Simulation summary

Q: What does r²SCAN+rVV10 give for barium-doped Hf0.5Zr0.5O2 in the polar Pca2_1 phase, Ba on 3.12% of cation sites with compensating V_O on 1.56% of O sites (film orientation (001), biaxial strain +1%, alloy model: one Zr16Hf15BaO63 SQS, domain state: single, tensor axes: 1 = long axis, 3 = P direction from the fluorite reference) (remark: not checked against measurements)?
A: The piezoelectric strain coefficient d33,f of a clamped thin film, normal to the film plane is -5.14 pm/V.

Task: estimate the r2SCAN meta-GGA result for Cu (space group Fm-3m, no. 225).
Answer: unit-cell parameter a 3.574 angstrom
As measured, it has a = 3.61 Å (cubic).

Q: What does ωB97M(2)//PBE0-D3(BJ) give for the gas-phase reaction HfF3(OH) → HfF2(OH) + F (remark: not checked against measurements)?
A: The bond strength as the dissociation enthalpy at T = 298 K is 660.5 kJ mol⁻¹.

Q: What does r²SCAN+rVV10 give for ZrCp(NMe2)3 adsorbed on θ-TaN(0001), with a full layer of NH in the places of the next N (not dissociated, surface concentration 1.12E14 cm-2) (remark: an idealized termination)?
A: The minimum nonbonded H(ads)···H(surf) distance is 2.02 angstrom, the largest change in zirconium-carbon bond length on adsorption is -0.048 angstrom, the largest change in zirconium-nitrogen bond length on adsorption is 0.029 angstrom and the largest change in carbon-hydrogen bond length on adsorption is 0.015 angstrom.

Q: What does rev-vdW-DF2 give for AlH(CH3)2Cl on Al-terminated gamma-TiAl(110) (remark: a bond is so stretched that an adsorbate may be little more than its pieces; some starts fell apart, so it may be short-lived)?
A: The q_ads (Bader) is -1.75 e, the work function change upon adsorption at one adsorbate per 1.37 nm² is 0.00 eV and the upper end of the adsorbate's harmonic vibrational spectrum is 3018 cm-1.

Task: estimate the ωB97M-V//r²SCAN+rVV10 result for the reaction N-H* + Si(nBu)(OH)3 → N-Si(nBu)(OH)2* + H2O (Si(nBu)(OH)3 = butyltrihydroxysilane) on amorphous Si3N4 with 4.3 NH2 and 4.3 NH per 100 Å² of surface (1.16 nm² periodic slab model) (remark: not checked against measurements; its edge-sharing tetrahedra may be unusually reactive; one patch of a glass that a learned potential made; the slab has a lower form).
Answer: energy change of reaction from isolated reactants to adsorbed products -0.88 eV, reaction energy from the separated reactants to the separated products -0.35 eV and by-product desorption energy 0.53 eV

Q: What does BEEF-vdW on rescaled rev-vdW-DF2 geometries give for substitutional Ga at a top-layer Si site of the Si-terminated NiSi2(111) surface (remark: the same calculation in rev-vdW-DF2 missed its lab check on pure metals)?
A: The energy change on replacing one silicon atom with gallium drawn from gaseous GaH3 less 3/2 H2, the removed atom going to solid silicon is -1.71 eV and the impurity segregation energy, E(this site) − E(same site type 4.6 Å deep) is -0.15 eV.

Task: estimate the DD-r²SCAN result for Pt incorporated on the Si sublattice (PtSi) in 4H-SiC (global-minimum configuration found for each charge state) (remark: not checked against measurements).
Answer: algebraically smallest eigenvalue of Pij, the elastic dipole tensor, in the +1 charge state with EF at the valence-band edge (positive if the crystal expands) 7.6 eV, middle principal elastic dipole moment at charge +1, Fermi level at VBM (sign convention: positive expands the crystal) 7.6 eV and largest elastic dipole eigenvalue at charge +1, Fermi energy at the valence-band maximum (positive if the lattice expands) 11.9 eV